With r²SCAN, we obtain for Co2AlB2 (I41/amd, no. 141) an energy of formation of -0.24 eV per atom.